{"compound": "GeAs₃", "space_group": "Im3̄m", "method": "DFT-PBE", "density [g/cm³]": 6.109, "mean distance to the nearest neighbour [Å]": 2.724, "lattice constant a [Å]": 5.448, "mean distance from Ge to its 6 nearest neighbours [Å]": 2.724, "mean distance from As to its 6 nearest neighbours [Å]": 2.724}
{"compound": "MoHfGaAlO₈", "space_group": "Cm", "method": "DFT-r2SCAN", "density [g/cm³]": 5.644, "mean distance to the nearest neighbour [Å]": 1.848, "lattice constant a [Å]": 12.47, "lattice constant b [Å]": 3.804, "lattice constant c [Å]": 6.492, "β of the conventional cell [°]": 107.5}